Computed values

## Sn$_{3}$Pt$_{2}$PdS$_{3}$ [Pca2$_{1}$, orthorhombic]
r2SCAN+rVV10 results
bulk elastic modulus: 125 GPa

## Sr3SnSe2S2 [P31]
r2SCAN+rVV10 results
bulk elastic modulus: 43 GPa

## Ni$_{4}$SmLa$_{3}$ [P3m1, trigonal]
r2SCAN results
bulk elastic modulus: 41 GPa

## NbSiAs [P4/nmm]
r2SCAN results
bulk elastic modulus: 159 GPa

## Ru$_{2}$Ag$_{2}$O$_{7}$ [Fd$\bar{3}$m, cubic]
r2SCAN results
bulk elastic modulus: 175 GPa

## PdRaSi [P2$_{1}$/c, monoclinic]
r2SCAN results
bulk elastic modulus: 46 GPa

## Al$_{7}$Au$_{23}$La$_{16}$SiI [P1, triclinic]
r2SCAN results
bulk elastic modulus: 76 GPa

## Nb$_{3}$HfPb$_{3}$TlO$_{13}$ [R3, rhombohedral]
r2SCAN results
bulk elastic modulus: 101 GPa

## Zr$_{3}$O$_{3}$N$_{2}$ [Cmcm, orthorhombic]
r2SCAN results
bulk elastic modulus: 184 GPa

## Ga$_{4}$Te$_{3}$Se [P6$_{3}$/mmc, hexagonal]
r2SCAN+rVV10 results
bulk elastic modulus: 27 GPa

## Cd5In6Al4S20 [I-4]
r2SCAN+rVV10 results
bulk elastic modulus: 39 GPa

## BiCsO$_{3}$ [Fd$\bar{3}$m, cubic]
r2SCAN+rVV10 results
bulk elastic modulus: 94 GPa

## Nb29Se6S4 [C2/m]
r2SCAN results
bulk elastic modulus: 89 GPa

## Nb$_{2}$Hf$_{3}$Sb$_{3}$ [P4/mmm, tetragonal]
r2SCAN results
bulk elastic modulus: 122 GPa

## Ta$_{6}$Hf$_{6}$CsGe$_{3}$C$_{6}$Cl$_{6}$ [P$\bar{6}$2m, hexagonal]
r2SCAN results
bulk elastic modulus: 67 GPa

## Cu$_{2}$Ba$_{3}$Li$_{4}$Ge$_{2}$SiS$_{12}$ [C2, monoclinic]
r2SCAN results
bulk elastic modulus: 48 GPa

## CdRb$_{2}$O$_{2}$ [Pbcn, orthorhombic]
r2SCAN+rVV10 results
bulk elastic modulus: 46 GPa

## Cd$_{6}$Cs$_{2}$S$_{7}$ [P$\bar{4}$2$_{1}$m, tetragonal]
r2SCAN+rVV10 results
bulk elastic modulus: 41 GPa

## Ca$_{3}$Ba$_{2}$C$_{3}$P$_{2}$ [Pnma, orthorhombic]
r2SCAN results
bulk elastic modulus: 47 GPa

## Ga$_{7}$Cs$_{3}$Si$_{6}$Sb$_{4}$ [F$\bar{4}$3m, cubic]
r2SCAN+rVV10 results
bulk elastic modulus: 55 GPa

## Ni$_{3}$Co$_{5}$Fe$_{2}$Na$_{2}$P$_{6}$ [P$\bar{4}$m2, tetragonal]
r2SCAN results
bulk elastic modulus: 96 GPa

## CuNiMg [Imma, orthorhombic]
r2SCAN results
bulk elastic modulus: 121 GPa

## AuTa$_{3}$C$_{2}$As [P2$_{1}$/m, monoclinic]
PBEsol results
bulk elastic modulus: 204 GPa

## Sn$_{2}$Mn$_{6}$C$_{3}$ [P4$_{2}$/m, tetragonal]
r2SCAN results
bulk elastic modulus: 109 GPa